DFT results

polar orthorhombic (Pca21) HfO2 with La on 12.5% of the cation sites, Si on 6.25% of the cation sites and compensating vacancies on 3.12% of the O sites, stress-free, one quasi-random Hf26La4Si2O62 cell, single domain, axis 1 the long one and 3 along the polarization as counted from fluorite | PBEsol (remark: not checked against measurements) | elastic constant C$_{11}$ 289 GPa | elastic constant C$_{22}$ 332 GPa | elastic constant C$_{33}$ 319 GPa | elastic constant C$_{23}$ 127 GPa | elastic constant C$_{13}$ 100 GPa | elastic constant C$_{12}$ 133 GPa
polar Pca2₁ HfO$_{2}$ with cation-site fractions of 3.12% Y and 3.12% P, at zero stress, single quasirandom Hf$_{30}$YPO$_{64}$ supercell without domain walls, tensor axes: 1 long axis, 3 along P (P = 0 in fluorite) | PBEsol (remark: not checked against measurements) | elastic constant C$_{11}$ 345 GPa | elastic constant C$_{22}$ 361 GPa | elastic constant C$_{33}$ 359 GPa | elastic constant C$_{23}$ 131 GPa | elastic constant C$_{13}$ 114 GPa | elastic constant C$_{12}$ 135 GPa
polar Pca2₁ HfO$_{2}$ with cation-site fractions of 6.25% La and 6.25% V, at zero stress, single quasirandom Hf$_{28}$La$_{2}$V$_{2}$O$_{64}$ supercell without domain walls, tensor axes: 1 long axis, 3 along P (P = 0 in fluorite) | LDA (remark: not checked against measurements) | elastic constant C$_{11}$ 332 GPa | elastic constant C$_{22}$ 369 GPa | elastic constant C$_{33}$ 370 GPa | elastic constant C$_{23}$ 133 GPa | elastic constant C$_{13}$ 110 GPa | elastic constant C$_{12}$ 134 GPa
polar Pca2₁ HfO$_{2}$ with cation-site fractions of 3.12% Ca and 3.12% Mo, at zero stress, single quasirandom Hf$_{30}$CaMoO$_{64}$ supercell without domain walls, tensor axes: 1 long axis, 3 along P (P = 0 in fluorite) | LDA (remark: not checked against measurements) | elastic constant C$_{11}$ 404 GPa | elastic constant C$_{22}$ 402 GPa | elastic constant C$_{33}$ 385 GPa | elastic constant C$_{23}$ 136 GPa | elastic constant C$_{13}$ 127 GPa | elastic constant C$_{12}$ 162 GPa